compound; case; theory; ground-state Bader charge of N [e]; q_Bader(N) with the core hole (hole charge included) [e]; adsorbate Bader electron gain in the core-hole state (overstates charge transfer)
surface-hydroxylated m-HfO2(001) (7.6 OH_br/nm²); N atom (bonded to 2 C, and to Hf of the surface) of intact adsorbed pyridine, coverage 0.95 × 10¹⁴ cm⁻²; r2SCAN on r2SCAN+rVV10 geometries; -1.35; -1.21; 0.15